Simulation summary

Crystal	Case	Functional	Remark	¹⁷O quadrupole coupling constant (C_Q) [MHz]
a-InGaZnO$_4$ obtained at a quenching rate of 3 K ps⁻¹	O atom (bonded to 2 In and 1 Ga; to 1 In, 1 Ga and 1 Zn without the defect; 2.98 Å from the defect) at an O vacancy holding one H (charge +1; as H on metal; the missing O was bonded to 2 In and 1 Zn; nearest metals Zn at 2.1 Å, In at 2.1 Å, In at 2.1 Å, Ga at 3.0 Å and Zn at 3.5 Å)	HSE06 on r²SCAN geometries	such values missed their lab check; a learned potential made the glass	5.84